wurtzite-structure Al0.67Sc0.33N with 2.08% of its cation sites occupied by Gd, no applied stress, one quasirandom Al31Sc16GdN48 supercell, single-domain homogeneous reversal by way of the h-BN-type structure by LDA (remark: not checked against measurements) → switching barrier 55.5 meV per formula unit, energy of the reversed state relative to the start, with the dopants left in place 6.2 meV per formula unit
non-crystalline In-Zn oxide of metal composition In:Zn = 1:1, O atom (bonded to 3 In; 3.43 Å from the defect) at interstitial H (charge -1; as a hydroxyl; nearest metals In at 2.7 Å, In at 2.7 Å, In at 2.9 Å, In at 3.1 Å and Zn at 3.1 Å) by r2SCAN (remark: such values missed their lab check; a learned potential made the glass; it may ionize in a larger cell; metals trap two of the electrons, and in HSE06 such forms are almost never as stable as charge +1; includes a lasting rearrangement of the glass) → quadrupole coupling C_Q of ¹⁷O 5.31 MHz, field-gradient asymmetry η 0.20
Al0.83Sc0.17N (wurtzite, compensated vacancies, cation sites 4.17% vacant, N sites 4.17% vacant), zero stress, single Al38Sc8N46 SQS, lowest-energy unconstrained switching path found, 48 f.u. reversed by PBEsol (remark: not checked against measurements) → switching barrier 48.6 meV per formula unit
gas-phase electron-impact dissociative ionization e + AlH2(OH2) → AlH(OH2)⁺ + H + 2e by ωB97M-V//ωB97X-D3(BJ) (remark: not checked against measurements) → thermochemical threshold energy at 0 K 9.02 eV